First-principles data

Crystal; Symmetry; Theory; Theoretical VBM–CBM gap [eV]; measured
As2OS2; P-1; hybrid DFT (HSE06); 2.1; -
Cl3CsMoO2; Imma; hybrid DFT (HSE06); 2.9; -
O6P2Pd; C2/c; DFT (r2SCAN); 2.1; -
C12H14Cl4N2O2U; P-1; hybrid DFT (HSE06); 4.3; -
Y2CF2; P-3m1; hybrid DFT (HSE06); 1.9; -
Ba2O6VZr; I4/mmm; hybrid DFT (HSE06); 2.3; -
Hf2Zr4C3P3; C2/c; DFT (r2SCAN); 0.0; -
Ba3Bi2F; Cmcm; hybrid DFT (HSE06); 0.0; -
C12H10Mn2N4O10; P2_1/c; r2SCAN+rVV10; 1.4; -
WN2; Fd-3m; GW (G0W0 from r2SCAN); 1.4; -
ordered Na0.25Li0.75ZnF3; Im-3; hybrid DFT (HSE06); 6.6; -
NiPt; Pmmn; DFT (r2SCAN); 0.0; Pt0.5Ni0.5 (alloy, disordered fcc, Fm-3m): band gap 0 eV (a metal, no gap)
Br4K2NaTl; P2/m; hybrid DFT (HSE06); 4.4; -
BaP3Th2; P6_3/mmc; hybrid DFT (HSE06); 0.0; -
F8Na2PbRb; P2/m; DFT (r2SCAN); 2.5; -
HgC4N2H4Cl2; Imma; r2SCAN+rVV10; 2.5; -